With r²SCAN+rVV10, we obtain for wurtzite Al0.67Sc0.33N doped with 8.33% Y on the cation sites ((0001) film, +3% epitaxial strain, one Al28Sc16Y4N48 SQS supercell) an effective CN of N of 3.8 and a mean bond distance of N to its bonded neighbours of 1.997 Å.
With r²SCAN+rVV10, we obtain for Mg-Mo co-doped wurtzite GaN with 12.5% Mg and 4.17% Mo on the cation sites (zero pressure, one Ga40Mg6Mo2N48 SQS) an effective CN of N of 3.9 and a mean bond distance of N to its bonded neighbours of 1.951 Å.
With r²SCAN+rVV10, we obtain for Mg/Si co-substituted GaN in the layered hexagonal phase, kept flat, with cation-site fractions of 4.17% and 4.17%, respectively (zero pressure, one Ga44Mg2Si2N48 SQS) an effective CN of N of 3.6 and a mean bond distance of N to its bonded neighbours of 1.936 Å.
Calculations on rock salt AlN with Li on 4.17% of the cation sites and V on 4.17% of the cation sites (stress-free, one quasi-random Al44Li2V2N48 cell) with r²SCAN+rVV10 yield an effective CN of N of 5.9 and a mean bond distance of N to its bonded neighbours of 2.016 Å.